CrNiP(210) surface (Pnma) by PET-MAD => adsorption energy of intact N$_{2}$ from a machine-learned potential, with geometries optimized by the same potential -0.84 eV
SrIn$_{2}$P$_{2}$ (P6$_{3}$/mmc) by DFT-HSE06 => calculated minimum direct band gap 0.94 eV, calculated SOC-corrected band gap 0.94 eV
luzonite-type In3GaAs4 (P-43m) by DFT-r2SCAN => E$_{f}$ -0.39 eV atom⁻¹
SrTl$_{2}$ (P6$_{3}$/mmc) by DFT-r2SCAN => magnetic moment per atom 0.00 μ_B/atom
Sc$_{8}$VN$_{6}$ (R$\bar{3}$) by r²SCAN+rVV10 => K$_{0}$ 132 GPa
PaOsAl$_{2}$ (P2$_{1}$/m), neutral Al monovacancy by DFT-r2SCAN => vacancy-induced change in total magnetic moment 0.00 μ_B
La$_{2}$Pd$_{3}$Cd (Pnma) by DFT-r2SCAN => rigidity modulus 21 GPa, E-modulus 59 GPa
Cs$_{2}$SiAs$_{2}$ (Ibam) by DFT-HSE06 => calculated minimum direct band gap 2.23 eV, calculated SOC-corrected band gap 1.78 eV
bismuthinite (Bi2S3) (Pnma), start: r²SCAN by GW (G0W0@r²SCAN) => calculated E$_{g}$ 1.98 eV; vs measured: band gap 1.3 eV (298 K)
γ-Nb$_{4}$N$_{3}$ (I4/mmm), dilute Hf solute by DFT-r2SCAN => enthalpy of solution of Hf -1.64 eV, Hf dissolution enthalpy under solute-saturated conditions 0.00 eV, Hf-induced volume change per dopant atom 2.3 Å^3
BiIn7Se20 (Cm), (001) surface by r²SCAN+rVV10 => γ$_{surf}$ 0.22 J/m^2
Mg$_{3}$ZrCu$_{8}$ (P3m1) by DFT-r2SCAN => magnetic moment per atom 0.00 μ_B/atom
PbS3 (P21/m), gap: HSE06, wavelength: 589, thickness: 500 by r²SCAN with spin-orbit coupling, by independent particles and with the shift to HSE06's gap, at long wavelengths => independent-particle refractive index with SOC in the long-wavelength limit 3.51, long-wavelength birefringence in the independent-particle approximation with spin-orbit coupling 0.692
Ca7Mg4AuO12 (Cm), (111) surface by DFT-r2SCAN => γ$_{surf}$ 0.73 J/m^2
K$_{2}$Zn$_{2}$O$_{3}$ (P2$_{1}$/c), interstitial P atom by the study of a defect (r²SCAN, against HSE06's band edges) => ΔH$_{f}$ of the defect at E$_{F}$ = E$_{VBM}$ + E$_{g}$/2 in its most favorable growth limit 5.91 eV
AgSbS (Pnma) by DFT-HSE06 => calculated minimum direct band gap 0.87 eV
FeCo6Si3 (P21/m) by DFT-r2SCAN => ρ 7.67 g/cm3, formation energy ΔE$_{cp}$ relative to the most competing phases 75 meV atom⁻¹, cohesive energy per atom 4.99 eV atom⁻¹, density of states at the Fermi energy 0.22 per eV per atom
Ca$_{3}$LaCr$_{2}$Ti$_{2}$O$_{12}$ (P1) by r²SCAN+U => ρ 4.83 g/cm3, formation energy ΔE$_{cp}$ relative to the most competing phases 14 meV atom⁻¹
CaLu$_{2}$Se$_{4}$ (Pnma) by DFT-r2SCAN => ρ 6.49 g/cm3, formation energy ΔE$_{cp}$ relative to the most competing phases 13 meV atom⁻¹, cohesive energy per atom 5.13 eV atom⁻¹; vs measured: CaLu2Se4 (rhombohedral): density 6.1 g/cm³ (X-ray)
Ir$_{8}$As$_{23}$S(10$\bar{1}$) surface (Pm) by DFT-r2SCAN => γ$_{surf}$ 1.29 J/m^2
Ti5Sb3 (P63/mcm), (0001) surface by DFT-r2SCAN => workfunction 3.32 eV
BiAsSe$_{3}$ (Pnma) by rev-vdW-DF2 => volume per atom 26.6 Å3/atom
Ni3ZnB2 (No. 12), (001) face by DFT-r2SCAN (remark: on (001), S next to Zn, H to Ni) => r²SCAN barrier height ΔE‡ for dissociating adsorbed H$_{2}$S 0.23 eV, E$_{ads}$(dissociated H$_{2}$S, adjacent fragments, r2SCAN) -2.00 eV, E$_{TS}$ for H$_{2}$S dissociation in r2SCAN -0.257 eV
ScNbGe (P4/nmm), (001) surface by DFT-r2SCAN => γ$_{surf}$ 1.13 J/m^2